Simulation summary

When an O atom (of a hydroxyl; neighbours Ga at 1.92 Å (which has 4 O), In at 2.17 Å (6 O), In at 2.46 Å (6 O); H at 0.998 Å; 1.0 Å from the defect) at interstitial H (charge +1; as a hydroxyl; nearest metals Ga at 2.5 Å, In at 2.6 Å, Ga at 2.6 Å, In at 2.7 Å and In at 2.8 Å) in amorphous InGaZnO_x (In/Ga/Zn molar ratio 3/2/1) is calculated with HSE06 ΔSCF on r2SCAN geometries (remark: a learned potential made the glass; without the cell's charged background, about 0.2 eV higher per unit of positive charge), the O 1s XPS binding energy shift vs. the mean over O atoms in the defect-free film is 1.46 eV.